Formula	Symmetry	System	Method	Remark	Result
Ni2 P2 Sr1	I4/mmm	structure optimized with r2SCAN	r2SCAN + SOC + Boltzmann transport with a constant mean free path	not checked against measurements	transverse orbital magnetoresistance Δρ/ρ (averaged over three axes, with field times mean free path at 100 T nm) 0.92 %; transverse orbital magnetoresistance Δρ/ρ (averaged over three axes, with field times mean free path at 1000 T nm) 34 %; longitudinal orbital magnetoresistance Δρ/ρ (averaged over three axes, with field times mean free path at 100 T nm) 0.18 %; longitudinal orbital magnetoresistance Δρ/ρ (averaged over three axes, with field times mean free path at 1000 T nm) 7.4 %
aq. reaction producing H2O + GeCl(OH)3 from HCl + Ge(OH)4	-	1 M undissociated species in pure water, implicit solvent only	r2SCAN-D4/SMD//B3LYP-D4	checked against only a few measurements	Gibbs energy of reaction at 25 °C -27.3 kJ/mol
rutile-phase TiO2 containing 1 Ga and 1 P in place of Ti atoms per 8 formula units	-	most stable configuration found, cell and ions fully relaxed, P1 symmetry, ideal rutile axes (a ≤ b)	PBEsol	not checked against measurements; functionals give different space groups	lattice constant a 4.577 Å; lattice constant b 4.579 Å; lattice constant c 2.897 Å; volume per formula unit 30.35 Å³; largest deviation of a cell angle from 90° 1.3 degrees
zinc-blende ZnS	F-43m	Cu on Zn's site, in its lowest form at each charge	r2SCAN	not checked against measurements	relaxation volume (charge -1, Fermi level at the valence band top) -5.1 Å³; relaxation volume (charge -1, Fermi level at the conduction band bottom) -14.5 Å³; slope of the formation energy with tensile biaxial strain in the (001) plane (charge -1, Fermi level at the valence band top) 20 meV/%; slope of the formation energy with tensile strain under uniaxial stress along [110] (charge -1, Fermi level at the valence band top) 10 meV/%
isolated gallium atom on a free-standing hexagonal BN monolayer with a quadruple vacancy, formed by removing one B atom and the three atoms bonded to it	-	-	HSE06+rVV10 on r2SCAN+rVV10 geometries	not checked against measurements; the top is a crossing of two electronic states	barrier to pass through the sheet from where it lands 2.57 eV
Ru(OH)* ⟶ Ru* + OH* dissociation on the Al-terminated (100) facet of RuAl	-	-	harmonic transition-state theory on rev-vdW-DF2	this method missed its lab check on barriers	log10 of the forward rate constant in s⁻¹ (200 °C) 9.3; log10 of the forward rate constant in s⁻¹ (300 °C) 9.7; log10 of the forward rate constant in s⁻¹ (400 °C) 10.0; log10 of the backward rate constant in s⁻¹ (300 °C, per site at unit coverages) 7.0
beryllium-doped Hf0.5Zr0.5O2, monoclinic P21/c polymorph, 9.38% cation-site substitution, 4.69% of O sites vacant as compensation	-	σ = 0, single SQS configuration, Zr15Hf14Be3O61	HSE06	not checked against measurements	shortest edge of the pseudocubic cell 5.144 Å; middle edge of the pseudocubic cell 5.158 Å; longest edge of the pseudocubic cell 5.315 Å
W (110), bare	-	bis(cyclopentadienyl)dimethylhafnium adsorbed on a full inhibitor layer of pyridine (bound by pyridine → C5H4N* + ½ H2; 4.7 per nm²), in-plane cell area 1.48 nm², pressure of the gas 10 Pa	transition-state theory on optB88-vdW//r2SCAN+rVV10	not checked against measurements; with estimated vibrations	log10 of the equilibrium fractional coverage by the intact molecule, ignoring reactions (250 °C) -6.9